Computed values

We ran r2SCAN meta-GGA on interstitial Cl in amorphous In-Ga oxide (In:Ga = 3:1) (at a site where it rests at charge -1 as a chloride ion, with Cl bonded to In at 2.58 Å, In at 2.63 Å, In at 2.69 Å, In at 2.95 Å, Fermi level at the conduction band minimum, against ½Cl2) (remark: a learned potential made the glass; not checked against measurements; one site in one model; includes a lasting rearrangement of the glass) and found that its formation energy in charge state -1 is -0.14 eV.
When CH3C(CH)CH adsorbed on Si-terminated Mo3Si(110) is calculated with rev-vdW-DF2 (remark: this method missed its lab check), the formation energy relative to CH₄(g) and H₂(g) is 3.20 eV.
When NH₂N adsorbed on the Ir(111) surface is calculated with rev-vdW-DF2 (remark: this method missed its lab check), the formation energy relative to NH₃(g) and H₂(g) is 1.05 eV.
When CH3C(CH3)CHC(CH3)CH3 adsorbed on Ru(10-11) is calculated with rev-vdW-DF2 (remark: this method missed its lab check), the formation energy relative to CH₄(g) and H₂(g) is 3.72 eV.
We ran DD-PBE0 on interstitial F in amorphous In-Ga-Zn oxide (In:Ga:Zn = 1:4:1) (at a site where it rests at charge -1 as a fluoride ion, with F bonded to Ga at 2.02 Å, In at 2.11 Å, Fermi level at the conduction band minimum, against ½F2) (remark: a learned potential made the glass; not checked against measurements; one site in one model) and found that its formation energy in charge state -1 is -4.03 eV.
We ran r2SCAN meta-GGA on a V_O centre in the near-interface region of the SiO₂/4H-SiC(11̄00) system (2.6 Å into the amorphous SiO2 from interface 2, at a site bonded to 2 Si, Fermi level at the VBM of 4H-SiC, against O2 molecules) (remark: one site in one model; not checked against measurements) and found that its defect formation energy in charge state +2 is 6.04 eV, its defect formation energy in charge state +1 is 5.99 eV and its defect formation energy in charge state 0 is 5.46 eV.
We ran HSE06 hybrid DFT on interstitial oxygen in amorphous indium gallium zinc oxide (In:Ga:Zn = 3:2:1) (at a site where it rests at charge 0 as a peroxide ion, with O bonded to In at 2.11 Å, In at 2.34 Å, In at 2.56 Å, and O bonded to In at 2.17 Å, In at 2.26 Å, In at 2.31 Å, Fermi level at the conduction band minimum, against ½O2) (remark: a learned potential made the glass; not checked against measurements, and a related check on crystals missed; one site in one model) and found that its formation energy in charge state 0 is 1.12 eV.
We ran HISS on interstitial O in amorphous Ga-Zn oxide (Ga:Zn = 2:1) (at a site where it rests at charge 0 as a peroxide ion, with O bonded to Ga at 1.90 Å, Zn at 2.15 Å, Zn at 2.31 Å, and O bonded to Zn at 2.01 Å, Zn at 2.04 Å, Fermi level at the conduction band minimum, against ½O2) (remark: a learned potential made the glass; not checked against measurements, and a related check on crystals missed; one site in one model) and found that its formation energy in charge state 0 is 0.96 eV and its formation energy in charge state -2 is -2.94 eV.
We ran HSE06 (relaxed in HSE06) on an O vacancy holding one H in amorphous In-Ga-Zn oxide (In:Ga:Zn = 4:1:1) (mean over sites, Fermi level at the conduction band minimum, against ½O2 and ½H2) (remark: a learned potential made the glass; not checked against measurements; some of its traps are shallow in r2SCAN, and may ionise in a larger cell) and found that its formation energy in charge state -1 is 4.84 eV.
We ran RPBE//rev-vdW-DF2 on Pt(cyclo[CH2CH2CHCHCH2CHCHCH])(CH3)2 adsorbed on Si-terminated PtSi(011) (axes b < a < c) (remark: the same calculation in rev-vdW-DF2 missed its lab check) and found that its E_form (ref. Pt(s), CH₄(g), H₂(g)) is 11.05 eV.
When CH₃CHCH₃ on Al-terminated γ-TiAl(110) is calculated with optB88-vdW//rev-vdW-DF2 (remark: the same calculation in rev-vdW-DF2 missed its lab check), the formation energy relative to CH₄(g) and H₂(g) is 1.75 eV.
We ran RPBE//rev-vdW-DF2 on adsorbed SiCH₃ on the Ni-terminated (100) surface of δ-Ni₂Si (axis convention b < a < c) (remark: the same calculation in rev-vdW-DF2 missed its lab check) and found that its formation energy relative to CH₄(g), SiH₄(g) and H₂(g) is -0.28 eV.
When one added water molecule (whole or as two hydroxyls) in amorphous In-Zn oxide (In:Zn = 1:2) (at a site beside a void where it rests at charge 0 as two hydroxyls, with O bonded to Zn at 2.07 Å, Zn at 2.09 Å, In at 2.19 Å, and O bonded to Zn at 2.17 Å, In at 2.20 Å, Zn at 2.21 Å, Fermi level at the conduction band minimum, against water vapour) is calculated with DD-PBE0 (remark: a learned potential made the glass; not checked against measurements, and a related check on crystals missed; without dispersion; one site in one model), the formation energy in charge state 0 is -0.76 eV.
We ran optB88-vdW//rev-vdW-DF2 on surface-bound CH₃N(CH₃)CHCH(CH₃)O on silicon-terminated NiSi₂(111) (remark: the same calculation in rev-vdW-DF2 missed its lab check) and found that its energy of formation from CH₄(g), H₂O(g), NH₃(g) and H₂(g) is 3.33 eV.
When an O vacancy near the interface of amorphous HfO2 on amorphous In2O3 (1.7 Å into the amorphous HfO2 from interface 2, at a site bonded to 3 Hf + 1 In, Fermi level at the VBM of amorphous In2O3, against O2 molecules) is calculated with HSE06 hybrid DFT (remark: one site in one model; a nearby site is lower; a lower state of another sort isn't counted; a lower structure may be missing; not checked against measurements), the defect formation energy in charge state +2 is -2.56 eV.
When Mo(PF2) adsorbed on Mo(110) is calculated with rev-vdW-DF2 (remark: this method missed its lab check; some starts fell apart, so it may be short-lived), the E_f (vs. Mo(s), HF(g), PH₃(g), H₂(g)) is -1.47 eV.